First-principles data

| compound | symmetry | system | functional | remark | density of states N(E) averaged over approximately EF ± 0.4 eV [states/eV per atom] |
|---|---|---|---|---|---|
| WAlO4 | Cmmm, no. 65 | Lu substitutional on W (Lu_W), doped with 25% lutetium | PBEsol | - | 0.129 |
| δ-AuSn | P63/mmc, no. 194 | Cd substitutional on Au (Cd_Au), 1 out of 16 | PBEsol | doubtful | 0.337 |